Calculated properties

When In2GaAl3P6 (P31m) is calculated with DFT-r2SCAN, the mean electron mass is 0.33 m_e.

We ran optPBE-vdW on AgCaSCl (R3m, no. 160) and found that its mean electron mass is 0.36 m_e.

When Mg3AsBr3 (Pm, no. 6) is calculated with r²SCAN+D3(BJ), the mean electron mass is 0.28 m_e.

We ran DFT-PBEsol on Sr4SbBiO (I4mm, no. 107) and found that its mean electron mass is 0.19 m_e.

When SnBi2PbO6 (R3, no. 146) is calculated with DFT-HSE06 (remark: doubtful), the mean electron mass is 0.89 m_e.

When BaMgPH (P3m1) is calculated with DFT (LDA), the mean electron mass is 0.37 m_e.

We ran HISS on CuAg2AsS4 (I-42m, no. 121) and found that its mean electron mass is 0.24 m_e.

We ran DFT-HSE06 on ZnCdMgSe2S (P1, no. 1) and found that its mean electron mass is 0.17 m_e.

We ran DFT-PBEsol on Mg3BAsO3 (P63/mmc) and found that its mean electron mass is 0.10 m_e.

We ran DFT-HSE06 on ZnSr2I6 (C2/m, no. 12) and found that its mean electron mass is 0.52 m_e.

We ran GAM on Ge8SSe3Te4 (R-3m, no. 166) and found that its mean electron mass is 0.15 m_e.

When KRb2Ag3Sb2 (R-3m) is calculated with HLE16 (remark: doubtful), the mean electron mass is 0.30 m_e.

We ran r²SCAN+D4 on CuRbCs4O2Te (P4/mmm, no. 123) and found that its mean electron mass is 0.52 m_e.

We ran rSCAN on La2GeTiO6 (R-3, no. 148) and found that its mean electron mass is 0.75 m_e.

We ran DFT-PBEsol on CaSbAsO6 (P312, no. 149) and found that its mean electron mass is 0.41 m_e.

We ran rVV10 on Sr4Te2Br3Cl (Cm, no. 8) (remark: doubtful) and found that its mean electron mass is 0.49 m_e.

We ran BEEF-vdW on Pb5S4Se (I4/mmm) and found that its mean electron mass is 0.18 m_e.

We ran r²SCAN+rVV10 on SnSr4Si2GeO12 (P1, no. 1) and found that its mean electron mass is 0.59 m_e.

When LaSr2NaS4 (P2/m, no. 10) is calculated with MS0, the mean electron mass is 0.54 m_e.

When MgCdSi2P4 (I-4) is calculated with LMBJ, the mean electron mass is 0.41 m_e.

We ran DFT-PBEsol on Sr2GeSe3 (P-3m1) and found that its mean electron mass is 0.25 m_e.

When Ag6AsPS8 (Pm, no. 6) is calculated with DFT (LDA), the mean electron mass is 0.14 m_e.

We ran DFT (LDA) on Ga2In2S3Te (P3m1, no. 156) (remark: doubtful: the gap is so narrow that the bands may be inverted) and found that its mean electron mass is 0.11 m_e.

We ran DFT-r2SCAN on LaCaAsSe (R3m, no. 160) and found that its mean electron mass is 0.36 m_e.